Simulation summary

Within PBEsol on HSE06 geometries, substitutional indium adjacent to substitutional gold in silicon-I (charge 0, spin 1, about C3v symmetry, nucleus: Si with 3 Si at 2.34 to 2.36 Å and 1 Au at 2.40 Å, 2.4 Å from the atom with the most spin, mean of 3 alike) (remark: the ground state is unsure) is found to have a net spin on the atom (in its Voronoi cell) of 0.188 electrons. Silicon-site manganese in 3C-silicon carbide (3C polytype, charge 0, spin 3/2, about Cs symmetry, nucleus: Mn with 4 C at 1.97 to 1.99 Å, part of the defect and with the most spin) was studied in r²SCAN on HSE06 geometries, where its net spin on the atom (in its Voronoi cell) equals 3.006 electrons. Within HSE06, Si on Hf's site next to Zr on Hf's site in HfO2 (Pca21) (charge +1, spin 1/2, about C1 symmetry, nucleus: Si with 6 O at 1.78 to 1.87 Å, part of the defect, 1.78 Å from the atom with the most spin) (remark: the electron may be partly the host's own) is found to have a net spin on the atom (in its Voronoi cell) of -0.013 electrons, a net s spin on the atom (in its PAW sphere) of -0.004 electrons, a net p spin on the atom (in its PAW sphere) of -0.008 electrons and a net d spin on the atom (in its PAW sphere) of -0.003 electrons. Ag on Ga's site in zinc-blende GaAs (F-43m) (charge -1, spin 1/2, about C1 symmetry, nucleus: Ag with 4 As at 2.51 to 2.55 Å, part of the defect, 2.55 Å from the atom with the most spin) was studied in PBEsol on HSE06 geometries (remark: sensitive to the k-mesh), where its net spin on the atom (in its Voronoi cell) equals 0.111 electrons. Within PBEsol on HSE06 geometries, substitutional tin adjacent to substitutional oxygen in cubic diamond (carbon) (charge +1, spin 1/2, about Cs symmetry, nucleus: Sn with 1 O at 1.88 Å and 5 C at 1.88 to 2.58 Å, part of the defect, 2.61 Å from the atom with the most spin) is found to have a net spin on the atom (in its Voronoi cell) of 0.019 electrons. Within DD-PBE0 on HSE06 geometries, Nb on Sn's site next to Zn on Sn's site in rutile SnO2 (P42/mnm) (charge 0, spin 1/2, about Cs symmetry, nucleus: Sn with 6 O at 2.01 to 2.14 Å, 2.14 Å from the atom with the most spin) is found to have a net spin on the atom (in its Voronoi cell) of -0.006 electrons. Aluminum-site silicon adjacent to oxygen-site nitrogen in sapphire (alumina) (charge -1, spin 1/2, about C1 symmetry, nucleus: Si with 1 N at 1.68 Å and 2 O at 1.76 to 1.77 Å, part of the defect and with the most spin) was studied in HSE06 (remark: this charge is never the stable one), where its net spin on the atom (in its Voronoi cell) equals 0.528 electrons, its net s spin on the atom (in its PAW sphere) equals 0.214 electrons, its net p spin on the atom (in its PAW sphere) equals 0.167 electrons and its net d spin on the atom (in its PAW sphere) equals 0.008 electrons. Within DD-PBE0 on HSE06 geometries, silicon-site vanadium in beta-silicon nitride (charge -1, spin 1, about Cs symmetry, nucleus: V with 4 N at 1.88 to 1.94 Å, part of the defect and with the most spin) is found to have a net spin on the atom (in its Voronoi cell) of 1.810 electrons. Interstitial W in zinc-blende SiGe (F-43m) (an ordered alloy, charge +1, spin 1/2, about C3v symmetry, nucleus: Si with 4 Ge at 2.39 to 2.41 Å, 4.6 Å from the atom with the most spin, mean of 6 alike) was studied in PBEsol on HSE06 geometries (remark: sensitive to the k-mesh), where its net spin on the atom (in its Voronoi cell) equals 0.005 electrons. A missing zirconium atom adjacent to hafnium-site tungsten in ordered Hf0.5Zr0.5O2 (No. 7) (polar orthorhombic phase, Hf and Zr in alternate (001) planes, charge -1, spin 1/2, about C1 symmetry, nucleus: Hf with 7 O at 2.01 to 2.29 Å, 2.12 Å from the atom with the most spin) was studied in HSE06 (remark: this charge is never the stable one), where its net spin on the atom (in its Voronoi cell) equals -0.010 electrons, its net s spin on the atom (in its PAW sphere) equals -0.001 electrons and its net d spin on the atom (in its PAW sphere) equals -0.009 electrons. Gallium-site manganese in zinc-blende gallium phosphide (No. 216) (charge 0, spin 2, about C3v symmetry, nucleus: Ga with 4 P at 2.36 to 2.37 Å, 3.82 Å from the atom with the most spin, mean of 3 alike) was studied in r²SCAN on HSE06 geometries, where its net spin on the atom (in its Voronoi cell) equals 0.004 electrons. Within PBEsol on HSE06 geometries, Ge on Y's site next to N on O's site in cubic Y2O3 (Ia-3) (charge -1, spin 1/2, on the Y site with 6 O at a mean 2.28 Å, about C1 symmetry, nucleus: Y with 5 O at 2.24 to 2.35 Å and 1 N at 2.30 Å, 3.64 Å from the atom with the most spin) (remark: this charge is never the stable one) is found to have a net spin on the atom (in its Voronoi cell) of 0.020 electrons.